H interstitial near the Ge(110) interface with GeO<sub>2</sub> (site in a-GeO<sub>2</sub> at 1.3 Å from interface no. 2, coordinated by 1 O in the +1 state and by 1 O in the -1 state) was studied in DFT-HSE06 (remark: one site in one model; its rebonding leaves an atom further out short of a bond; the H stays a proton, with its electrons on the stack's own atoms), where its spin-only total magnetic moment of the supercell, charge state 0 equals 1 μB, its nearest-neighbour distance of the H atom (H–O), q = 0 equals 0.965 Å, its intrinsic atomic orbital charge, H atom, q = 0 equals 0.40 e and its Hirshfeld spin on the main spin-bearing atom, Ge, q = 0 equals 0.47 μB.
an isolated Ar atom on unsupported monolayer MoSe<sub>2</sub> (1H phase) with one upper-surface Se vacancy (in its physisorption well on the way out below) was studied in HSE06-D3(BJ) on r2SCAN+rVV10 geometries, where its calculated zone-center energy gap in a periodic sheet of 80 atoms equals 1.59 eV.
Within PBEsol on HSE06 geometries, a substitutional Ba impurity at the Hf site neighboring a substitutional S impurity at the O site in monoclinic hafnium(IV) oxide (charge -1, spin 1/2, on the O site with 3 Hf at a mean 2.08 Å, about C1 symmetry, nucleus: Hf with 7 O at 2.05 to 2.24 Å and 1 S at 2.71 Å, 2.71 Å from the atom with the most spin) (remark: this charge is never the stable one; the isotropic part lacks core polarization) is found to have a ¹⁷⁷Hf Fermi contact hyperfine interaction of -9.52 MHz and a ¹⁷⁷Hf dipolar HFC A<sub>dip</sub> (A∥ = A<sub>iso</sub> + 2A_dip) of 0.25 MHz.
formation of cyclo[CCCHCHCH]* and H* from cyclo[CCHCHCHCH]* on the Ti<sub>5</sub>Si<sub>3</sub>(0001) facet with Si/Ti termination was studied in RPBE//rev-vdW-DF2 (remark: not checked against measurements; the program warned about an electronic state), where its surface reaction energy ΔE, each adsorbate in its own cell equals -1.49 eV.
A substitutional Al impurity at the Si site neighboring a substitutional B impurity at the Si site in hafnon (hafnium(IV) silicate) (most favourable atomic arrangement for each defect charge) was studied in DD-r2SCAN (remark: the supercell may bias an open shell's anisotropy; not checked against measurements), where its lowest eigenvalue of the elastic dipole tensor in charge state -1, with the Fermi level at the VBM (positive for lattice expansion) equals -4.3 eV, its middle eigenvalue of the elastic dipole tensor, charge state -1, E<sub>F</sub> at the valence band maximum (positive for lattice expansion) equals -0.8 eV and its largest eigenvalue of the defect force-dipole tensor at charge -1, with the Fermi level at the valence band edge (positive when the defect expands the lattice) equals 3.4 eV.
the reaction CoCl2* → CoCl* + Cl* on Si-terminated CoSi2(111) precovered with 5.4 CH3 per nm² (1.12 nm² cell) was studied in RPBE//rev-vdW-DF2 (remark: this method puts whole depositions too far uphill; the surface itself rearranges; the layer rearranges into a lower form than its reference), where its surface reaction energy ΔE, each adsorbate in its own cell equals -0.43 eV.
Within PBEsol on rescaled r2SCAN geometries, one additional Ar atom incorporated in an amorphous Ti<sub>35</sub>Si<sub>22</sub>N<sub>43</sub> matrix (averaged over supercells, no ZPE correction) (remark: not checked against measurements; a most stable site has a host atom moved to another place, and a lower one may have been missed; leaves out a cell with no converged saddle; for H in metallic glasses such barriers are mostly above the measured ones; a learned potential made the glass) is found to have an activation energy of the diffusion coefficient of 4.05 eV.
Within transition-state theory with Eckart tunneling on PW6B95-D3(BJ)//ωB97X-D3(BJ), the reaction of RuF5 with HCOOH to form Ru(HCOO)F4 and HF in the gas phase (remark: the same calculation in ωB97M-V missed its lab check on rates; overstated, as the saddle lies below the reactants) is found to have a log₁₀ of the rate coefficient in cm³ molecule⁻¹ s⁻¹ at 100 °C in the high-pressure limit of -9.5, a log₁₀ of the rate coefficient in cm³ molecule⁻¹ s⁻¹ at 200 °C in the high-pressure limit of -9.6, a log₁₀ of the rate coefficient in cm³ molecule⁻¹ s⁻¹ at 300 °C in the high-pressure limit of -10.2 and a log₁₀ of the rate coefficient in cm³ molecule⁻¹ s⁻¹ at 400 °C in the high-pressure limit of -10.7.
the exchange reaction MoH(O)<sub>2</sub>Br(g) + AlH<sub>3</sub>(g) → MoH<sub>2</sub>(O)<sub>2</sub>(g) + AlH<sub>2</sub>Br(g) was studied in PBE0-D3(BJ)//ωB97X-D3(BJ) (remark: not checked against measurements), where its molar reaction enthalpy Δ<sub>r</sub>H at T = 298 K equals -6.0 kJ/mol.
Within DFT-r2SCAN, a substitutional Li impurity at the Ga site neighboring a substitutional Zn impurity at the Ga site in wurtzite gallium mononitride (most favourable atomic arrangement for each defect charge) (remark: the pair may not be bound; not checked against measurements) is found to have a lowest eigenvalue of the elastic dipole tensor in charge state -3, with the Fermi level at the VBM (positive for lattice expansion) of 2.6 eV, a middle eigenvalue of the elastic dipole tensor, charge state -3, E<sub>F</sub> at the valence band maximum (positive for lattice expansion) of 2.8 eV and a largest eigenvalue of the defect force-dipole tensor at charge -3, with the Fermi level at the valence band edge (positive when the defect expands the lattice) of 9.8 eV.
gaseous Ir(thd) (name: (2,2,6,6-tetramethyl-3,5-heptanedionato)iridium) was studied in binary-encounter-Bethe (BEB) theory on G0W0 levels//ωB97X-D3(BJ) (remark: not checked against measurements), where its 50 eV total electron ionisation (EI) cross-section equals 41.0 Å², its 70 eV total electron ionisation (EI) cross-section equals 43.0 Å², its 100 eV total electron ionisation (EI) cross-section equals 41.7 Å², its 200 eV total electron ionisation (EI) cross-section equals 33.0 Å², its 500 eV total electron ionisation (EI) cross-section equals 19.4 Å² and its 1000 eV total electron ionisation (EI) cross-section equals 11.8 Å².
A Cl atom (bonded to B) of intact adsorbed BCl3 on clean m-ZrO<sub>2</sub>(-111) (at a coverage of 0.75/nm²) was studied in HSE06 ΔSCF on r2SCAN+rVV10 geometries (remark: its lab check passed, but had no case like this), where its Cl 2p3/2 binding energy (referenced to the vacuum level of the adsorbate-free surface, calibrated to one measured line) equals 204.08 eV.
A Zn atom (bonded to 3 O and 1 H; to 4 O without the defect; 1.76 Å from the defect) at interstitial H (charge -1; as H on metal; nearest metals Zn at 1.7 Å, Zn at 1.8 Å, Zn at 2.7 Å, Zn at 3.0 Å and Zn at 3.3 Å) in a-Ga-Zn-O (cation ratio Ga:Zn = 1:2) was studied in LAK on r2SCAN geometries (remark: such values missed their lab check; a learned potential made the glass; usually not the lowest form at this charge; includes a lasting rearrangement of the glass), where its C_Q(⁶⁷Zn) equals 13.6 MHz.
the second saddle point on the path by which water cleaves the Ge–Si bond of the SiGe model compound Ge(SiH<sub>3</sub>)(OH)<sub>2</sub>-SiH<sub>3</sub> in aqueous solution (6 further explicit waters, in pure water, direct path with no adduct; at this point: 2 H transfers) was studied in B3LYP-D4/C-PCM, where its Ge(central)–Si(leaving) bond length equals 4.260 Å and its magnitude of the imaginary vibrational frequency equals 546 cm^-1.
Within DFT-PBEsol, P on the Si site at the tetragonal WSi<sub>2</sub>(110)/Si-terminated 3C-SiC(111) coincidence interface (Γ = 1/0.71 atoms/nm², 4:9 interface supercell, twisted by 0.2°, SiC lattice strained -1.7% and -2.5%) (remark: the same calculation in r2SCAN missed its lab check; an idealized interface, with no sites tried inside the SiC) is found to have a solute-induced change in the work of separation per solute atom in the Rice-Wang model, solute on the WSi<sub>2</sub> side after fracture (negative = embrittling) of 0.39 eV.
The reaction Si-O + NH3 → Si-NH2 + H-O of one molecule with one Si-O bond in amorphous TiSi2O6 (at one 1.64 Å bond picked for a low transition state, with the attacked Si bonded to 4 O, and the leaving O to 1 Si and 1 Ti at an angle of 140° to the bond) was studied in r2SCAN on r2SCAN+rVV10 geometries (remark: barely checked against measurements; a learned potential made the glass; other bonds change too; probably about 0.2 eV too low, to judge by coupled cluster on molecules; the search is unsure in glasses with a metal; includes the molecule's move from another atom, where it may react more easily), where its ΔE‡ relative to the molecule's lowest minimum beside the bond equals 1.05 eV.